DFT results

bare (0001)-oriented β-Si3N4 surface, band of the symmetric Si-C stretch of CH3 bonded to Si (one mode per cell) at the reacting site after the step SiMe3(NMe2) → SiMe3* + NMe2*, supercell cross-section 1.5 nm²
functional: DFT-PBEsol
remark: not checked against measurements; the product may have lower forms
per-cell infrared absorption intensity for light polarized normal to the surface: 0.1 km/mol

amorphous HfO2 surface model (OH coverage = 6.7 nm⁻²), band of the symmetric Hf-O stretch of OH bonded to two Hf (mixed with the Hf-O stretch of OH bonded to Hf; one mode per cell), supercell cross-section 1.2 nm²
functional: r2SCAN+rVV10
remark: not checked against measurements; one small patch, and a learned potential made the glass; less sure, as it couples to atoms that were held
per-cell infrared absorption intensity for light polarized normal to the surface: 28 km/mol

H-passivated Si(100)-2×1 surface made up of H–Si–Si–H dimers, band of the bend of CH bonded to two C (mixed with the C-C stretch of CH bonded to two C; the 2nd highest in wavenumber of 7 such; one mode per cell) at the reacting site after the step Si-H* + CoCp2 → Si-C5H5* + CoH(C5H5), supercell cross-section 1.2 nm²
functional: rev-vdW-DF2
remark: not checked against measurements; the product may have lower forms
per-cell infrared absorption intensity for light polarized normal to the surface: 0.0 km/mol

amorphous InGaZnO4 surface model (OH coverage = 6.9 nm⁻²), band of the skeletal bend at Al bonded to four O (the lower in wavenumber of 2 such; 4 modes per cell) at the reacting site after the step O-AlMe(OiPr)* + H2O → O-Al(OH)(OiPr)* + CH4 (earlier: AlMe2(OiPr) monomer binds at O-H and loses Me as CH4), supercell cross-section 1.2 nm²
functional: DFT-PBEsol
remark: not checked against measurements; one small patch, and a learned potential made the glass; the product may have lower forms; rough, from few k-points
sum of the two in-plane components of the infrared intensity per cell: 210 km/mol

AlN(10-10) fully covered with Al–OH and N–H groups (one adsorbate per top-layer Al or N), band of the antisymmetric Al-N stretch of NH bonded to three Al (one mode per cell) at the reacting site before the step O-H* + HfCl4 → O-HfCl3* + HCl, supercell cross-section 0.9 nm²
functional: HSE06-D3(BJ)
remark: not checked against measurements; this method's intensities are noisy here, and weak ones by twofold or more; less sure, as it couples to atoms that were held
per-cell infrared absorption intensity for light polarized normal to the surface: 0.6 km/mol

Ru(0001) with 0.25 ML of O in hcp hollows, (2×2), band of the rock of CH3 bonded to Al and Ru (the lower in wavenumber of 2 such; one mode per cell) at the reacting site after the step AlMe3 → AlMe2* + Me*, supercell cross-section 1.0 nm²
functional: r2SCAN+rVV10
remark: not checked against measurements; the product may have lower forms
per-cell infrared absorption intensity for light polarized normal to the surface: 13 km/mol

SiO2(101) (α-cristobalite, 4.9 single silanols/nm²), band of the bend of OH bonded to Si (the higher in wavenumber of 2 such; one mode per cell) at the reacting site before the step Zn-O-H* + HfCl4 → Zn-O-HfCl3* + HCl (earlier: ZnMe2 binds at O-H and loses Me as CH4, then H2O replaces the grafted group's Me with OH, releasing CH4), supercell cross-section 1.6 nm²
functional: rev-vdW-DF2
remark: not checked against measurements
per-cell infrared absorption intensity for light polarized normal to the surface: 15 km/mol

SH/H-terminated Ge(100)-(2×1) (one of each per dimer, all SH on the same side of the dimer row), band of the S-H stretch of SH bonded to Ge (one mode per cell) at the reacting site before the step S-H* + HfCl4 → S-HfCl3* + HCl, supercell cross-section 1.3 nm²
functional: DFT-PBEsol
remark: not checked against measurements; rough, from few k-points
sum of the two in-plane components of the infrared intensity per cell: 39 km/mol

clean Ta(110) surface, band of the bend of CH bonded to two C and two Ta (mixed with the C-C stretch of CH bonded to two C and Ta; the highest in wavenumber of 9 such; one mode per cell) at the reacting site after the step RuCp2 → Ru(C5H5)* + C5H5*, supercell cross-section 1.2 nm²
functional: DFT-PBEsol
remark: not checked against measurements; the product may have lower forms
per-cell infrared absorption intensity for light polarized normal to the surface: 0.0 km/mol

one-third dissociated H2S monolayer on zinc-blende ZnS(110) (one molecule per surface Zn, fragments SH and H), band of the Mo-S stretch of S bonded to Mo and Zn (one mode per cell) at the reacting site after the step S-H* + MoO2Cl2 → S-MoO2Cl* + HCl, supercell cross-section 1.2 nm²
functional: DFT-PBEsol
remark: not checked against measurements; the product may have lower forms; rough, from few k-points
sum of the two in-plane components of the infrared intensity per cell: 57 km/mol

Si0.5Ge0.5(100) decorated with OH on each dimer's Si atom and H on its Ge atom, zigzag along the row, band of the bend of GeH bonded to Ge and two Si (4 modes per cell), supercell cross-section 1.2 nm²
functional: r2SCAN+rVV10
remark: not checked against measurements; one random arrangement of the alloy
per-cell infrared absorption intensity for light polarized normal to the surface: 2.5 km/mol

clean Ir(111) surface, band of the bend of CH bonded to two C and Ir (mixed with the C-C stretch of CH bonded to two C and Ir; skeletal bend at CH bonded to two C and Ir; the 5th highest in wavenumber of 6 such; one mode per cell) at the reacting site after the step Pt(MeCp)Me3 → Pt(MeCp)Me2* + Me*, supercell cross-section 1.0 nm²
functional: DFT-PBEsol
remark: not checked against measurements; other bonds also changed, which the equation doesn't show; the product may have lower forms
per-cell infrared absorption intensity for light polarized normal to the surface: 0.2 km/mol

clean Cu(110) surface, band of the skeletal bend at N bonded to two C and two Cu (mixed with the symmetric Cu-N stretch of N bonded to two C and two Cu; rock of CH3 bonded to N; one mode per cell) at the reacting site after the step SiMe3(NMe2) → SiMe3* + NMe2*, supercell cross-section 1.1 nm²
functional: rev-vdW-DF2
remark: not checked against measurements; the product may have lower forms
per-cell infrared absorption intensity for light polarized normal to the surface: 0.4 km/mol

hydroxylated α-Al2O3(0001), with 15.3 bridging OH per nm², band of the Al-O stretch of OH bonded to two Al (2 modes per cell) at the reacting site after the step O-SiMe3* + ZnEt2 → O-ZnEt* + SiMe3Et (earlier: SiMe3(NMe2) binds at O-H and loses NMe2 as HNMe2), 1.4 nm² cell
functional: DFT-PBEsol
remark: not checked against measurements; another conformer than in r2SCAN+rVV10; the product may have lower forms; less sure, as it couples to atoms that were held; rough, from few k-points
sum of the two in-plane components of the infrared intensity per cell: 410 km/mol

clean Mo(110) surface, band of the symmetric Ru-C stretch of CH2 bonded to C and Ru (one mode per cell) at the reacting site after the step Ru(dmbd)(CO)3 → Ru(dmbd)(CO)2* + CO* (dmbd = 2,3-dimethylbutadiene), supercell cross-section 1.1 nm²
functional: r2SCAN+rVV10
remark: not checked against measurements; the product may have lower forms
per-cell infrared absorption intensity for light polarized normal to the surface: 1.6 km/mol

clean Rh(111) surface, band of the Rh-O stretch of O bonded to Mo and Rh (2 modes per cell) at the reacting site after the step MoO2Cl2 → MoO2Cl* + Cl*, supercell cross-section 1.0 nm²
functional: DFT-PBEsol
remark: not checked against measurements; the product may have lower forms
per-cell infrared absorption intensity for light polarized normal to the surface: 1.2 km/mol